Simulation summary

NiIrSi (F-43m) / r2SCAN with spin-orbit coupling / r2SCAN mean spin splitting at E_F: 109 meV